Simulation summary

rVV10 gives a neutral C vacancy (site 2 of 2) in C (R-3m) (36-atom cell) (remark: doubtful: the moment doesn't fit the electron count, so bands are partly filled on this k-mesh) a total spin magnetic moment of the cell of 1.556 Bohr magnetons and a highest spin magnetic moment among all atomic sites of 0.159 Bohr magnetons.